First-principles data

monoclinic HfO2 (No. 14), niobium–carbon defect pair (Nb_Hf–C_O), charge +3, at a 3-fold site of O, C1 symmetry, atom: the defect's C, with 2 O, 1 Nb and 2 Hf as neighbours by r2SCAN (remark: the structure may be metastable in r2SCAN) => maximum eigenvalue of the atom's 3×3 on-site Hessian block (all other atoms frozen) 33.1 eV/Å², on-site force constant along the intermediate principal axis (all other atoms fixed) 20.7 eV/Å², lowest eigenvalue of the single-atom Hessian (all other atoms frozen) 9.54 eV/Å²
4H-SiC (P63mc), C on Si's site next to O on C's site, 4H polytype, charge 0, Cs symmetry, atom: the defect's O, with 3 Si as neighbours by r2SCAN => maximum eigenvalue of the atom's 3×3 on-site Hessian block (all other atoms frozen) 15.3 eV/Å², on-site force constant along the intermediate principal axis (all other atoms fixed) 15.0 eV/Å², lowest eigenvalue of the single-atom Hessian (all other atoms frozen) 9.50 eV/Å²
c-Si, nitrogen–aluminum defect pair (N_Si–Al_Si), charge 0, C3v symmetry, atom: the defect's N, with 3 Si and 1 Al as neighbours by r2SCAN => maximum eigenvalue of the atom's 3×3 on-site Hessian block (all other atoms frozen) 10.8 eV/Å², on-site force constant along the intermediate principal axis (all other atoms fixed) 10.5 eV/Å², lowest eigenvalue of the single-atom Hessian (all other atoms frozen) 9.80 eV/Å²
β-Si3N4 (No. 176), carbon–carbon defect pair (C_Si–C_N), charge -3, C1 symmetry, atom: the other of the defect's two C, with 1 C, 1 N and 1 Si as neighbours by r2SCAN (remark: further local modes may be missing) => maximum eigenvalue of the atom's 3×3 on-site Hessian block (all other atoms frozen) 52.7 eV/Å², on-site force constant along the intermediate principal axis (all other atoms fixed) 31.7 eV/Å², lowest eigenvalue of the single-atom Hessian (all other atoms frozen) 16.2 eV/Å²
alpha-quartz SiO2 (No. 154), hafnium–carbon defect pair (Hf_Si–C_O), charge +1, C1 symmetry, atom: the defect's C, with 1 O, 1 Si and 1 Hf as neighbours by r2SCAN => maximum eigenvalue of the atom's 3×3 on-site Hessian block (all other atoms frozen) 53.3 eV/Å², on-site force constant along the intermediate principal axis (all other atoms fixed) 20.1 eV/Å², lowest eigenvalue of the single-atom Hessian (all other atoms frozen) 6.37 eV/Å²
alpha-Al2O3 (R-3c), interstitial H next to interstitial O, charge +1, C1 symmetry, atom: the defect's O, with 1 H, 1 O and 2 Al as neighbours by r2SCAN => maximum eigenvalue of the atom's 3×3 on-site Hessian block (all other atoms frozen) 33.9 eV/Å², on-site force constant along the intermediate principal axis (all other atoms fixed) 18.2 eV/Å², lowest eigenvalue of the single-atom Hessian (all other atoms frozen) 13.7 eV/Å²